DFT results

InB15As8P8 (110) [C2]
functional: r2SCAN
remark: may be polar
γ_surf: 1.48 J/m^2

Ni6GaTe2 [I-4m2]
functional: r2SCAN
net magnetization: 0.00 μB per atom